Relaxed structures from a DFT study of interstitial H in amorphous SnO2

They can include metastable forms and reference structures, such as a clean host or a free molecule. Learned potentials proposed many of the starting structures, and made any amorphous part.

A periodic cell (HO104Sn52, charge +1), relaxed in HSE06:
157
Lattice="12.7129 0 0 0 12.7129 0 0 0 12.7129" pbc="T T T"
O 3.094 5.024 0.09
O 11.114 11.888 0.097
O 11.09 7.018 0.195
O 3.351 8.299 0.375
O 11.154 2.222 0.537
O 8.645 8.446 0.503
Sn 9.955 0.692 0.619
Sn 0.966 5.25 0.6
O 0.357 8.606 0.732
O 8.363 11.638 0.748
Sn 12.385 10.55 0.802
O 3.755 11.162 0.888
Sn 3.603 3.171 0.954
O 5.894 9.692 0.998
O 8.15 1.552 1.123
O 1.527 3.38 1.087
Sn 7.753 3.488 1.306
O 5.668 3.17 1.502
O 6.492 6.6 1.482
O 0.587 0.553 1.578
Sn 2.222 12.263 1.559
Sn 12.641 2.417 1.773
Sn 10.131 8.055 1.787
O 9.357 6.133 1.927
Sn 1.968 8.575 1.879
O 12.197 4.579 2.033
O 1.229 10.547 2.122
O 3.256 1.517 2.249
O 1.768 6.405 2.157
O 10.982 9.9 2.209
O 9.539 3.445 2.533
Sn 4.854 10.639 2.542
Sn 7.862 12.439 2.508
O 9.944 0.12 2.623
O 5.94 12.286 2.607
O 3.811 4.577 2.666
O 7.243 4.487 3.025
O 3.559 9.071 3.043
Sn 7.671 6.563 3.071
Sn 10.632 5.167 3.186
O 8.559 8.396 3.154
O 11.362 7.08 3.294
O 3.28 11.849 3.34
Sn 5.432 3.857 3.502
O 12.492 2.362 3.681
O 1.163 8.4 3.735
Sn 2.422 5.473 3.844
O 8.584 10.956 3.807
Sn 10.638 11.147 3.875
O 7.815 1.111 3.958
Sn 3.67 0.867 4.157
Sn 9.358 2.436 4.199
O 12.366 11.985 4.193
O 5.712 10.081 4.279
O 5.209 2.126 4.414
O 6.505 7.509 4.449
O 9.02 5.955 4.488
Sn 7.566 9.39 4.629
O 2.726 3.806 4.867
O 10.64 3.957 4.867
O 0.7 5.877 4.909
O 3.477 6.892 4.934
Sn 12.391 7.731 4.899
Sn 2.7 8.812 4.925
O 11.292 9.393 5.025
Sn 12.637 1.003 5.057
O 10.521 1.26 5.244
O 2.029 1.235 5.328
O 5.657 4.772 5.288
O 7.905 2.933 5.509
O 5.032 12.667 5.638
Sn 6.659 1.193 5.655
H 0.941 5.572 5.83
O 3.156 10.438 5.807
Sn 5.347 6.708 5.917
O 8.846 8.6 5.985
O 10.135 11.39 6
Sn 5.047 10.677 6.199
O 1.147 8.46 6.251
O 12.639 2.763 6.37
Sn 9.066 6.641 6.36
O 11.19 6.783 6.371
O 7.041 10.598 6.365
Sn 1.902 3.05 6.489
O 5.171 8.561 6.694
O 8.057 0.277 6.768
Sn 7.171 4.216 6.813
O 7.143 6.227 6.76
Sn 10.402 9.616 6.828
Sn 10.954 3.781 6.861
O 12.19 0.242 7.03
Sn 10.089 0.417 7.003
O 9.222 4.782 7.122
O 6.067 2.398 7.183
O 1.686 4.91 7.153
O 4.475 5.869 7.605
O 9.935 2.308 7.782
O 2.015 1.943 8.144
O 11.816 8.939 8.056
Sn 7.823 11.342 8.11
Sn 2.561 6.254 8.23
O 3.039 8.231 8.224
Sn 1.177 9.131 8.226
O 9.463 7.372 8.332
O 4.608 10.685 8.254
O 11.78 4.787 8.415
Sn 11.503 6.867 8.421
O 9.315 10.066 8.395
O 1.49 11.103 8.492
O 0.779 7.078 8.621
Sn 0.453 0.57 8.716
O 6.84 4.263 8.775
Sn 4.996 8.7 8.775
O 9.595 12.618 8.889
O 6.849 9.686 8.986
O 6.607 12.619 8.977
O 6.323 7.195 9.13
Sn 6.1 2.192 9.178
Sn 5.398 5.411 9.531
O 4.471 1.011 9.639
O 11.834 1.9 9.577
O 4.583 3.484 9.692
Sn 8.133 8.302 9.702
Sn 9.634 1.887 9.828
Sn 5.011 11.842 9.861
O 12.191 11.82 9.929
O 3.43 5.916 9.967
O 7.731 2.165 10.211
Sn 2.918 2.26 10.22
Sn 12.293 3.749 10.194
O 1.707 0.544 10.259
O 1.51 3.666 10.313
O 1.035 9.162 10.327
O 11.388 6.787 10.393
O 10.246 3.804 10.526
Sn 1.426 11.187 10.554
O 4.272 8.444 10.728
O 3.438 11.028 10.808
O 8.677 6.663 10.943
O 8.87 10.235 10.893
Sn 10.517 11.368 10.883
O 9.728 0.557 11.323
O 6.902 8.491 11.412
O 5.946 11.034 11.445
O 5.554 5.933 11.54
Sn 12.534 7.988 11.573
Sn 10.204 5.538 11.744
Sn 3.537 6.702 11.807
O 11.503 9.71 11.752
O 1.36 6.683 11.913
O 12.144 4.692 11.983
O 3.529 2.048 12.087
Sn 4.445 9.853 12.196
Sn 7.265 6.769 12.427
Sn 7.602 10.072 12.511
O 1.22 11.376 12.478
O 8.347 4.775 12.621

A periodic cell (HO104Sn52, charge +1), relaxed in r2SCAN:
157
Lattice="12.7129 0 0 0 12.7129 0 0 0 12.7129" pbc="T T T"
O 3.135 5.045 0.091
O 11.144 11.987 0.127
O 11.462 2.177 0.201
O 11.123 7.091 0.191
O 3.396 8.314 0.389
Sn 9.917 0.794 0.532
O 8.675 8.483 0.475
Sn 1.041 5.318 0.643
O 0.399 8.671 0.741
O 8.452 11.681 0.745
O 8.125 1.687 0.876
Sn 3.63 3.184 0.933
Sn 12.404 10.619 0.86
O 3.768 11.16 0.887
O 1.541 3.38 1.021
O 5.94 9.697 1.025
Sn 7.752 3.592 1.24
O 6.481 6.627 1.437
O 5.663 3.251 1.465
Sn 2.269 12.32 1.56
O 0.617 0.609 1.73
Sn 12.686 2.477 1.814
Sn 10.151 8.088 1.774
O 9.344 6.167 1.876
Sn 2.005 8.604 1.903
O 3.26 1.538 2.244
O 12.292 4.541 2.158
O 1.802 6.467 2.164
O 10.995 9.941 2.245
O 1.265 10.606 2.159
O 9.592 3.482 2.342
O 9.905 0.483 2.548
Sn 4.866 10.66 2.543
O 5.966 12.307 2.534
Sn 7.894 12.424 2.497
O 3.708 4.544 2.714
O 7.262 4.537 2.997
Sn 7.66 6.612 3.037
O 8.552 8.466 3.127
O 3.601 9.084 3.072
Sn 10.617 5.196 3.159
O 11.368 7.111 3.224
O 3.314 11.876 3.35
Sn 5.425 3.911 3.462
O 11.935 2.122 3.551
O 1.158 8.48 3.748
O 8.685 11.019 3.832
O 7.81 1.146 3.855
Sn 9.588 2.224 3.9
Sn 2.328 5.472 3.947
Sn 10.728 10.93 4.056
Sn 3.685 0.904 4.172
O 12.382 11.921 4.21
O 5.745 10.165 4.281
O 5.235 2.16 4.359
O 9.039 6.009 4.445
O 6.488 7.558 4.413
Sn 7.569 9.426 4.633
O 10.565 3.915 4.754
O 0.627 5.801 4.879
Sn 12.462 7.592 4.887
O 2.772 3.835 5.014
O 3.457 6.914 4.973
Sn 2.702 8.848 4.957
Sn 12.602 0.972 5.055
O 11.311 9.259 5.106
O 1.953 1.265 5.249
O 5.658 4.804 5.247
O 10.496 1.17 5.293
O 7.995 2.903 5.434
O 5.055 0.009 5.626
Sn 6.726 1.247 5.587
O 3.139 10.512 5.805
Sn 5.345 6.741 5.894
O 8.806 8.584 5.981
O 10.148 11.26 6.11
Sn 5.041 10.738 6.2
O 12.609 2.761 6.255
Sn 9.06 6.616 6.343
O 1.15 8.488 6.272
O 11.182 6.782 6.37
O 7.048 10.6 6.38
Sn 1.867 3.053 6.568
O 8.062 0.262 6.747
Sn 10.88 3.723 6.706
Sn 7.169 4.186 6.713
O 7.135 6.227 6.734
O 5.163 8.61 6.666
Sn 10.371 9.464 6.926
O 12.183 0.216 7.038
Sn 10.087 0.349 7.019
O 6.047 2.401 7.129
O 9.188 4.747 7.09
O 4.482 5.899 7.577
O 1.715 4.612 7.707
O 9.959 2.269 7.771
Sn 7.807 11.365 8.124
O 1.97 1.838 8.172
Sn 2.562 6.245 8.202
O 3.042 8.247 8.22
O 11.825 8.956 8.166
Sn 1.191 9.155 8.227
O 4.561 10.738 8.241
O 11.571 4.765 8.345
O 9.502 7.388 8.276
Sn 11.537 6.856 8.412
O 9.215 9.959 8.456
O 1.522 11.143 8.51
O 0.792 7.084 8.601
Sn 0.467 0.492 8.728
O 6.821 4.265 8.708
Sn 4.98 8.734 8.754
O 9.551 12.542 8.889
O 6.614 12.684 8.988
Sn 6.07 2.213 9.134
H 11.023 4.418 9.109
O 6.349 7.246 9.088
O 6.768 9.79 9.054
Sn 5.409 5.433 9.49
O 4.434 1.006 9.592
O 11.761 1.74 9.689
O 4.553 3.493 9.697
Sn 8.136 8.386 9.665
Sn 9.584 1.874 9.758
O 12.194 11.728 9.914
Sn 5.034 11.853 9.869
O 3.445 5.934 9.959
O 7.715 2.229 10.192
Sn 2.913 2.222 10.265
O 1.078 9.171 10.348
O 1.655 0.53 10.352
O 11.418 6.814 10.391
O 10.369 3.789 10.531
Sn 1.456 11.185 10.599
O 1.38 3.412 10.714
O 4.278 8.465 10.717
O 3.463 11.036 10.83
O 8.71 6.745 10.874
O 8.861 10.295 10.909
Sn 10.536 11.371 10.917
Sn 12.243 3.026 11.157
O 9.701 0.569 11.279
O 6.891 8.54 11.404
O 5.588 5.942 11.506
O 5.969 11.106 11.499
Sn 12.565 8.027 11.592
Sn 10.247 5.632 11.705
Sn 3.569 6.728 11.79
O 11.51 9.752 11.815
O 1.391 6.711 11.905
O 3.613 1.974 12.118
O 12.109 4.755 12.188
Sn 4.488 9.854 12.205
Sn 7.287 6.802 12.382
O 8.363 4.861 12.522
Sn 7.614 10.111 12.522
O 1.219 11.473 12.517

A periodic cell (HO104Sn52, charge +1), relaxed in HSE06:
157
Lattice="12.7129 0 0 0 12.7129 0 0 0 12.7129" pbc="T T T"
O 3.142 5.056 0.112
O 11.474 2.175 0.204
O 11.105 7.107 0.18
O 11.113 11.984 0.172
O 3.387 8.32 0.384
Sn 9.889 0.824 0.516
O 8.676 8.517 0.492
Sn 1.044 5.321 0.657
O 0.405 8.674 0.745
O 8.419 11.711 0.745
O 8.147 1.784 0.763
Sn 12.406 10.619 0.862
O 3.768 11.167 0.885
Sn 3.632 3.191 0.952
O 5.929 9.71 0.993
O 1.55 3.408 1.071
Sn 7.749 3.634 1.23
O 6.514 6.659 1.426
O 5.659 3.27 1.475
Sn 2.272 12.31 1.564
O 0.654 0.633 1.701
Sn 12.689 2.481 1.813
Sn 10.145 8.086 1.779
O 9.348 6.181 1.893
Sn 2.003 8.598 1.903
O 1.264 10.608 2.148
O 12.262 4.536 2.15
O 1.805 6.46 2.177
O 3.274 1.546 2.253
O 11.013 9.921 2.262
O 9.553 3.501 2.372
O 9.859 0.538 2.518
Sn 4.873 10.653 2.535
O 6.01 12.259 2.536
Sn 7.929 12.367 2.542
O 3.719 4.543 2.743
O 7.235 4.568 2.979
Sn 7.662 6.621 3.038
O 8.551 8.463 3.138
O 3.59 9.098 3.063
Sn 10.606 5.193 3.163
O 11.358 7.104 3.244
O 3.335 11.89 3.334
O 11.942 2.109 3.539
Sn 5.43 3.902 3.474
O 1.16 8.479 3.749
O 7.807 1.116 3.866
Sn 9.562 2.224 3.899
O 8.733 10.989 3.851
Sn 2.35 5.475 3.961
Sn 10.766 10.873 4.088
Sn 3.673 0.91 4.172
O 12.357 11.944 4.21
O 5.76 10.147 4.271
O 5.225 2.155 4.365
O 9.034 6.006 4.444
O 6.5 7.546 4.43
Sn 7.572 9.407 4.644
O 10.559 3.906 4.751
O 0.655 5.813 4.877
Sn 12.473 7.578 4.892
Sn 2.703 8.839 4.948
O 2.754 3.845 5.039
O 3.477 6.923 4.961
Sn 12.591 0.986 5.056
O 11.33 9.237 5.14
O 1.942 1.275 5.235
O 10.488 1.183 5.287
O 5.654 4.8 5.256
O 7.963 2.902 5.416
Sn 6.718 1.237 5.587
O 5.061 12.708 5.612
O 3.166 10.492 5.779
Sn 5.351 6.737 5.907
O 8.824 8.57 5.972
O 10.183 11.241 6.126
O 12.6 2.777 6.243
Sn 5.051 10.725 6.191
Sn 9.063 6.603 6.337
O 1.165 8.486 6.269
O 11.182 6.772 6.372
O 7.048 10.575 6.382
Sn 1.846 3.062 6.577
O 8.059 0.231 6.717
Sn 10.864 3.712 6.698
Sn 7.158 4.18 6.708
O 7.14 6.216 6.727
O 5.154 8.598 6.677
Sn 10.36 9.448 6.945
O 12.174 0.247 7.044
Sn 10.076 0.341 6.999
O 6.066 2.386 7.134
O 9.174 4.731 7.067
O 4.476 5.913 7.591
O 1.745 4.607 7.725
O 9.967 2.259 7.76
Sn 7.803 11.359 8.123
O 1.947 1.838 8.163
Sn 2.566 6.241 8.23
O 11.821 8.935 8.153
Sn 1.185 9.135 8.226
O 4.569 10.727 8.232
O 11.542 4.769 8.327
O 9.502 7.384 8.265
O 3.037 8.237 8.251
Sn 11.534 6.852 8.408
O 9.194 9.945 8.457
O 1.485 11.11 8.514
O 0.789 7.074 8.575
Sn 0.45 0.506 8.737
O 6.788 4.267 8.692
Sn 4.976 8.731 8.758
O 9.534 12.552 8.859
O 6.768 9.773 9.04
O 6.594 12.663 8.964
Sn 6.06 2.217 9.13
H 11.024 4.414 9.1
O 6.339 7.242 9.089
Sn 5.404 5.434 9.498
O 4.445 1.006 9.619
Sn 8.119 8.369 9.644
O 11.759 1.754 9.693
Sn 9.591 1.855 9.735
O 4.549 3.485 9.702
O 12.186 11.748 9.938
Sn 5.022 11.846 9.854
O 3.452 5.939 9.978
O 7.728 2.219 10.13
O 1.674 0.507 10.32
Sn 2.913 2.21 10.283
O 1.051 9.163 10.346
O 11.436 6.817 10.387
O 10.375 3.799 10.531
Sn 1.444 11.173 10.59
O 1.364 3.362 10.732
O 4.3 8.463 10.73
O 3.452 11.024 10.815
O 8.728 6.768 10.871
O 8.875 10.336 10.921
Sn 10.553 11.374 10.966
Sn 12.224 3.034 11.167
O 9.74 0.576 11.265
O 6.93 8.551 11.389
O 5.6 5.962 11.502
O 5.954 11.094 11.471
Sn 12.566 8.025 11.606
Sn 10.257 5.645 11.691
Sn 3.581 6.728 11.807
O 11.527 9.759 11.833
O 1.39 6.713 11.931
O 3.605 2.005 12.13
O 12.112 4.764 12.193
Sn 4.478 9.864 12.198
Sn 7.306 6.827 12.375
O 8.381 4.91 12.534
Sn 7.614 10.13 12.507
O 1.208 11.467 12.506

A periodic cell (HO104Sn52, charge -1), relaxed in r2SCAN:
157
Lattice="12.7129 0 0 0 12.7129 0 0 0 12.7129" pbc="T T T"
O 3.079 5.019 0.074
O 11.121 11.927 0.1
O 11.127 7.021 0.196
O 11.136 2.266 0.438
O 3.367 8.349 0.354
O 8.67 8.502 0.45
Sn 9.939 0.722 0.62
Sn 0.983 5.324 0.628
O 0.36 8.657 0.714
O 8.383 11.652 0.745
Sn 12.391 10.596 0.808
O 3.768 11.209 0.853
O 5.911 9.735 0.961
O 8.11 1.557 1.118
Sn 3.567 3.223 1.073
Sn 7.721 3.501 1.332
O 5.635 3.164 1.541
O 1.548 3.552 1.466
O 6.445 6.666 1.456
Sn 2.253 12.36 1.522
O 0.621 0.679 1.652
Sn 12.568 2.517 1.742
Sn 10.117 8.092 1.767
O 9.308 6.163 1.883
Sn 1.985 8.62 1.868
O 12.085 4.618 1.985
O 1.787 6.493 2.121
O 1.257 10.614 2.106
O 10.981 9.946 2.206
O 3.299 1.53 2.323
O 9.493 3.484 2.501
Sn 4.848 10.647 2.518
Sn 7.849 12.442 2.506
O 5.916 12.32 2.607
O 9.939 0.23 2.655
O 3.814 4.674 2.707
O 7.189 4.546 3.027
Sn 7.636 6.591 3.044
O 3.599 9.058 3.034
O 8.526 8.434 3.124
Sn 10.585 5.213 3.202
O 11.319 7.138 3.228
O 3.281 11.828 3.335
O 11.938 2.177 3.55
Sn 5.398 3.869 3.562
O 1.165 8.495 3.725
O 8.614 10.975 3.807
Sn 2.312 5.479 3.888
Sn 10.679 11.111 3.919
O 7.847 1.097 3.958
Sn 9.558 2.287 4.07
Sn 3.739 0.817 4.191
O 12.422 11.959 4.173
O 5.725 10.096 4.26
O 6.496 7.507 4.441
O 5.253 2.119 4.46
O 9.018 5.994 4.466
Sn 7.575 9.406 4.637
O 0.581 5.811 4.76
O 2.806 3.817 4.895
O 10.612 3.967 4.852
Sn 12.449 7.631 4.857
Sn 2.723 8.803 4.93
Sn 12.628 1.002 5.024
O 3.471 6.875 4.956
O 11.338 9.332 5.018
O 2.002 1.245 5.237
O 10.543 1.202 5.35
O 5.683 4.726 5.349
O 8.022 2.895 5.502
Sn 6.753 1.196 5.686
O 5.086 12.654 5.657
O 3.164 10.452 5.804
Sn 5.363 6.67 5.911
O 8.852 8.598 5.992
O 10.2 11.359 5.994
Sn 5.069 10.649 6.209
O 12.681 2.755 6.259
O 1.177 8.428 6.255
O 7.075 10.608 6.347
Sn 9.083 6.634 6.359
O 11.19 6.781 6.366
Sn 1.952 3.043 6.491
O 5.221 8.522 6.664
O 8.128 0.238 6.818
Sn 10.994 3.766 6.817
Sn 7.253 4.16 6.832
O 7.174 6.195 6.766
Sn 10.451 9.572 6.825
O 12.247 0.216 7.038
Sn 10.15 0.358 7.084
O 6.144 2.363 7.243
O 9.277 4.787 7.161
O 1.736 4.716 7.446
O 4.516 5.862 7.61
O 10 2.3 7.803
O 2.071 1.876 8.109
O 11.857 8.922 8.088
Sn 2.592 6.229 8.214
O 3.082 8.21 8.205
Sn 1.224 9.119 8.217
O 4.714 10.544 8.234
Sn 7.806 11.317 8.153
O 9.51 7.391 8.328
O 11.825 4.765 8.39
Sn 11.555 6.835 8.406
O 9.421 10.159 8.386
H 3.766 0.068 8.497
O 1.519 11.102 8.484
Sn 0.561 0.571 8.694
O 0.82 7.065 8.651
O 6.902 4.244 8.814
Sn 5.063 8.639 8.775
O 6.959 9.588 8.909
O 6.558 12.645 8.93
O 9.662 12.633 8.983
O 6.384 7.132 9.143
Sn 6.196 2.155 9.276
Sn 5.412 5.371 9.526
O 11.922 1.911 9.59
O 4.567 3.468 9.594
Sn 8.189 8.243 9.713
Sn 4.779 12.003 9.702
Sn 9.737 1.931 9.853
O 12.23 11.857 9.926
O 3.459 5.914 9.973
Sn 12.4 3.773 10.174
O 1.788 0.549 10.282
Sn 3.022 2.24 10.35
O 7.854 2.225 10.27
O 1.06 9.163 10.33
O 1.606 3.656 10.37
O 11.418 6.755 10.389
O 4.85 1.183 10.466
O 10.334 3.845 10.525
Sn 1.409 11.189 10.566
O 4.306 8.409 10.716
O 3.386 10.979 10.786
Sn 10.517 11.415 10.836
O 8.862 10.282 10.851
O 8.724 6.634 10.95
O 9.726 0.581 11.342
O 5.921 11.014 11.276
O 6.919 8.472 11.384
O 5.575 5.883 11.553
Sn 12.539 8.011 11.555
O 11.503 9.746 11.721
Sn 10.252 5.512 11.777
Sn 3.557 6.72 11.803
O 1.382 6.721 11.891
O 12.23 4.671 12.008
Sn 4.46 9.895 12.131
O 3.144 2.028 12.319
Sn 7.279 6.754 12.418
Sn 7.571 10.126 12.436
O 1.194 11.486 12.484
O 8.329 4.756 12.606

A periodic cell (HO104Sn52, charge -1), relaxed in HSE06:
157
Lattice="12.7129 0 0 0 12.7129 0 0 0 12.7129" pbc="T T T"
O 3.105 5.056 0.109
O 11.118 11.914 0.088
O 11.084 7.029 0.181
O 3.352 8.358 0.339
O 8.644 8.495 0.461
Sn 9.951 0.708 0.629
O 11.131 2.258 0.577
Sn 0.983 5.313 0.622
O 0.352 8.632 0.71
O 8.349 11.663 0.731
Sn 12.386 10.572 0.774
O 3.774 11.215 0.849
O 5.903 9.74 0.918
Sn 3.573 3.227 1.07
O 8.14 1.559 1.166
O 1.537 3.506 1.295
Sn 7.732 3.492 1.36
O 0.625 0.63 1.525
O 6.476 6.631 1.485
Sn 2.24 12.307 1.536
O 5.64 3.182 1.564
Sn 12.632 2.468 1.788
Sn 10.106 8.081 1.765
O 9.328 6.144 1.909
Sn 1.975 8.6 1.856
O 12.124 4.613 1.994
O 1.785 6.467 2.133
O 1.24 10.585 2.09
O 10.983 9.926 2.182
O 3.266 1.553 2.343
Sn 4.864 10.643 2.499
Sn 7.877 12.432 2.519
O 9.958 0.128 2.626
O 9.499 3.467 2.576
O 5.954 12.287 2.611
O 3.774 4.616 2.746
O 3.581 9.078 3.01
O 7.192 4.513 3.061
Sn 7.663 6.56 3.069
O 8.536 8.399 3.131
Sn 10.631 5.205 3.197
O 11.314 7.135 3.242
O 3.3 11.845 3.319
Sn 5.387 3.858 3.576
O 12.471 2.368 3.689
O 1.168 8.474 3.711
O 8.617 10.943 3.787
Sn 2.299 5.482 3.918
Sn 10.689 11.154 3.855
O 7.841 1.084 4.001
O 12.416 12.021 4.142
Sn 3.705 0.833 4.198
Sn 9.377 2.428 4.23
O 5.731 10.06 4.238
O 5.234 2.113 4.474
O 9.035 5.966 4.476
O 6.52 7.485 4.455
Sn 7.586 9.392 4.618
O 0.588 5.849 4.793
O 10.642 3.97 4.87
O 3.477 6.89 4.936
Sn 12.442 7.652 4.86
Sn 2.716 8.803 4.902
O 2.795 3.869 4.979
O 11.354 9.359 4.991
Sn 12.667 1.014 5.069
O 2.054 1.238 5.333
O 10.553 1.268 5.271
O 5.676 4.736 5.356
O 7.92 2.924 5.54
O 5.076 12.631 5.642
Sn 6.699 1.169 5.714
O 3.185 10.431 5.777
Sn 5.353 6.671 5.912
O 10.231 11.416 5.916
O 8.876 8.605 5.976
O 1.178 8.457 6.235
Sn 5.076 10.622 6.181
Sn 9.083 6.641 6.349
O 7.071 10.591 6.324
O 12.68 2.756 6.374
O 11.175 6.786 6.374
Sn 1.942 3.052 6.538
O 5.205 8.506 6.666
O 8.119 0.235 6.796
Sn 11.012 3.8 6.844
O 7.17 6.213 6.765
Sn 10.458 9.636 6.767
Sn 7.211 4.197 6.875
O 12.24 0.234 7.039
Sn 10.139 0.39 7.031
O 9.255 4.787 7.132
O 6.134 2.361 7.264
O 1.751 4.683 7.558
O 4.497 5.87 7.617
O 9.997 2.325 7.761
O 11.833 8.933 8.032
Sn 7.79 11.286 8.131
O 2.069 1.881 8.153
Sn 2.581 6.244 8.225
O 3.067 8.213 8.22
Sn 1.202 9.117 8.198
O 4.763 10.522 8.209
O 9.474 7.381 8.335
O 9.468 10.281 8.309
O 11.795 4.805 8.419
Sn 11.531 6.876 8.405
H 3.738 0.006 8.471
O 1.493 11.08 8.475
O 0.799 7.081 8.602
Sn 0.535 0.601 8.713
O 6.862 4.26 8.831
Sn 5.045 8.631 8.767
O 7.003 9.517 8.862
O 6.561 12.605 8.91
O 9.716 0.001 8.955
O 6.33 7.1 9.14
Sn 6.181 2.15 9.278
O 11.918 1.949 9.566
O 4.557 3.46 9.618
Sn 5.364 5.353 9.556
Sn 8.105 8.1 9.687
Sn 4.77 11.98 9.667
Sn 9.739 1.93 9.82
O 12.231 11.875 9.933
O 3.436 5.926 9.987
O 7.855 2.221 10.216
Sn 12.388 3.792 10.178
O 1.778 0.533 10.283
Sn 3.005 2.227 10.347
O 1.025 9.151 10.305
O 4.832 1.16 10.395
O 1.573 3.612 10.44
O 11.396 6.789 10.381
O 10.33 3.832 10.537
Sn 1.402 11.172 10.542
O 4.322 8.408 10.716
O 8.862 10.364 10.835
O 3.381 10.962 10.759
Sn 10.519 11.447 10.836
O 8.692 6.578 10.964
O 5.911 10.987 11.237
O 9.774 0.63 11.348
O 6.952 8.455 11.37
O 5.571 5.908 11.56
Sn 12.525 8.01 11.554
O 11.502 9.744 11.712
Sn 10.246 5.505 11.775
Sn 3.552 6.729 11.814
O 1.368 6.715 11.901
O 12.204 4.709 11.991
Sn 4.45 9.906 12.117
O 3.281 2.051 12.29
Sn 7.281 6.762 12.449
Sn 7.58 10.139 12.395
O 1.211 11.401 12.462
O 8.341 4.745 12.652

A periodic cell (HO104Sn52, charge -1), relaxed in r2SCAN:
157
Lattice="12.7129 0 0 0 12.7129 0 0 0 12.7129" pbc="T T T"
O 3.103 5.03 0.062
O 11.166 11.933 0.06
O 11.125 7.032 0.208
O 11.146 2.254 0.431
O 3.365 8.306 0.377
O 8.654 8.452 0.483
Sn 9.981 0.695 0.631
Sn 1.008 5.273 0.577
O 0.386 8.668 0.711
Sn 12.402 10.595 0.832
O 8.434 11.614 0.752
Sn 3.636 3.16 0.945
O 3.727 11.175 0.936
O 5.894 9.695 1.048
O 1.508 3.367 1.05
O 8.18 1.532 1.186
Sn 7.745 3.495 1.294
O 5.72 3.184 1.396
O 6.443 6.654 1.458
O 0.567 0.612 1.74
Sn 2.247 12.348 1.676
Sn 12.571 2.481 1.751
Sn 10.122 8.076 1.783
O 9.337 6.15 1.898
Sn 1.983 8.595 1.895
O 12.225 4.58 2.108
O 1.768 6.479 2.07
O 3.256 1.522 2.243
O 10.978 9.918 2.199
O 1.234 10.593 2.188
O 9.527 3.506 2.477
O 5.981 12.293 2.535
Sn 7.89 12.436 2.497
O 10.004 0.086 2.617
Sn 4.84 10.693 2.585
O 3.786 4.367 2.67
O 7.213 4.539 2.991
Sn 7.636 6.574 3.048
O 8.533 8.412 3.148
O 3.566 9.106 3.074
Sn 10.609 5.214 3.212
O 11.351 7.136 3.245
O 3.349 11.954 3.44
O 11.795 2.094 3.522
Sn 5.451 3.788 3.528
Sn 2.27 5.391 3.82
O 1.171 8.387 3.752
O 8.569 10.929 3.814
Sn 10.597 11.1 3.894
O 5.611 1.903 4.046
O 8.095 0.933 4.063
Sn 9.603 2.33 4.065
Sn 3.71 1.043 4.261
O 5.698 10.134 4.317
O 12.313 11.908 4.274
O 6.469 7.529 4.426
O 9.012 5.995 4.481
Sn 7.532 9.387 4.652
O 10.65 3.997 4.862
Sn 12.358 7.772 4.892
O 0.386 5.883 4.974
O 3.448 6.918 5.017
Sn 2.709 8.821 4.967
O 11.205 9.389 5.018
Sn 12.521 0.972 5.056
O 1.784 1.102 5.232
O 3.571 2.865 5.236
O 5.694 4.765 5.271
O 8.015 2.925 5.414
O 10.519 1.347 5.498
Sn 6.787 1.192 5.606
O 5.063 0.033 5.716
H 0.71 5.56 5.851
Sn 5.329 6.714 5.901
O 3.131 10.469 5.857
O 8.773 8.6 6.03
O 10.08 11.353 6.095
Sn 5.029 10.75 6.225
O 12.695 2.779 6.266
O 1.087 8.557 6.254
Sn 9.041 6.633 6.381
O 11.107 6.95 6.406
O 7.036 10.648 6.391
Sn 2.02 2.863 6.454
Sn 7.213 4.177 6.741
O 5.221 8.593 6.701
Sn 10.95 3.693 6.838
O 7.13 6.211 6.759
O 8.07 0.302 6.897
Sn 10.379 9.551 6.873
O 1.856 4.802 6.951
O 12.165 0.216 7.111
Sn 10.092 0.36 7.143
O 6.132 2.388 7.136
O 9.251 4.761 7.13
O 4.51 5.857 7.592
O 9.919 2.285 7.903
Sn 2.567 6.184 8.147
O 2.003 1.869 8.18
O 3.033 8.201 8.172
O 11.806 8.961 8.157
Sn 1.185 9.137 8.232
Sn 7.805 11.336 8.16
O 4.56 10.715 8.277
O 11.821 4.761 8.364
Sn 11.487 6.846 8.428
O 9.442 7.333 8.365
O 9.247 9.962 8.447
O 0.786 7.023 8.537
O 1.518 11.124 8.533
O 6.873 4.249 8.737
Sn 0.462 0.541 8.767
Sn 4.976 8.706 8.763
O 9.586 12.504 9.008
Sn 6.12 2.185 9.143
O 6.344 7.219 9.123
O 6.783 9.744 9.056
O 6.625 12.648 9.06
Sn 5.427 5.409 9.49
O 4.449 1.011 9.59
O 11.844 1.896 9.659
O 4.59 3.484 9.656
Sn 8.136 8.354 9.711
Sn 9.621 1.95 9.92
O 3.439 5.92 9.915
Sn 5.008 11.849 9.894
O 12.197 11.804 9.955
Sn 2.922 2.262 10.209
Sn 12.311 3.774 10.193
O 1.696 0.557 10.341
O 7.704 2.201 10.282
O 1.544 3.725 10.257
O 1.067 9.153 10.335
O 11.418 6.75 10.401
O 10.248 3.865 10.517
Sn 1.43 11.192 10.607
O 4.245 8.467 10.716
O 8.688 6.702 10.947
O 8.831 10.24 10.91
O 3.438 11.042 10.858
Sn 10.484 11.379 10.863
O 9.665 0.566 11.357
O 6.856 8.506 11.43
O 5.553 5.918 11.509
O 5.94 11.078 11.512
Sn 12.533 8.009 11.576
O 11.484 9.724 11.744
Sn 10.202 5.558 11.776
O 1.367 6.697 11.845
Sn 3.528 6.717 11.761
O 12.157 4.681 12.017
O 3.542 2.031 12.073
Sn 4.446 9.86 12.239
Sn 7.247 6.763 12.408
Sn 7.582 10.075 12.544
O 1.231 11.438 12.53
O 8.343 4.78 12.585
